Within DFT-r2SCAN, Mo$_{3}$Ru$_{5}$ (space group Pmm2, #25) ((001) biaxial strain, ε = +1.5%) is found to have a volume of 14.6 Å³/atom.